DFT results

When an O atom (bonded to 2 In, 1 Ga and 1 Zn; 3.21 Å from the defect) at interstitial H (charge -1; as a hydroxyl; nearest metals Zn at 2.6 Å, In at 2.7 Å, In at 2.7 Å, Ga at 3.0 Å and Ga at 3.3 Å) in amorphous InGaZnO4 of low density (5.24 g/cm³) is calculated with LAK on r2SCAN geometries (remark: such values missed their lab check; a learned potential made the glass; metals trap two of the electrons, and in HSE06 such forms are almost never as stable as charge +1; includes a lasting rearrangement of the glass), the ¹⁷O C_Q is 3.60 MHz.

We ran r2SCAN on an O atom (bonded to 2 In and 1 Ga; 3.34 Å from the defect) at an O vacancy (charge 0; the missing O was bonded to 2 In and 1 Ga; nearest metals In at 1.6 Å, In at 1.8 Å, In at 2.7 Å, Ga at 2.8 Å and Ga at 3.4 Å) in amorphous In-Ga-Zn-O (In:Ga:Zn = 2:1:1) (remark: such values missed their lab check; a learned potential made the glass) and found that its ¹⁷O C_Q is 6.01 MHz and its quadrupole asymmetry parameter η is 0.51.

We ran r2SCAN with semicore states on an O atom (bonded to 3 In and 1 Zn at 2.03 to 2.33 Å) in amorphous In-Ga-Zn oxide (In:Ga:Zn = 1:1:2) (defect-free, quenched sample 4) (remark: such values missed their lab check; a learned potential made the glass) and found that its ¹⁷O C_Q is -3.40 MHz.

When an O atom (bonded to 2 In and 1 Ga; 3.85 Å from the defect) at an O vacancy (charge +2; the missing O was bonded to 1 In and 2 Ga; nearest metals Ga at 2.1 Å, In at 2.3 Å, Ga at 2.8 Å, In at 3.4 Å and Ga at 3.4 Å) in amorphous indium-gallium oxide (3:1 In:Ga) is calculated with LAK on r2SCAN geometries (remark: such values missed their lab check; a learned potential made the glass; includes a lasting rearrangement of the glass), the ¹⁷O C_Q is 4.83 MHz.